* rhombohedral ScIn₂AlN₄ in R3m, no. 160, +2% biaxial strain in the (0001) plane: PET-MAD-S 1.6+D3(BJ) (machine-learned potential) strain energy Es 13.22 meV per atom, average in-plane normal stress (+ tensile, − compressive) 9.252 GPa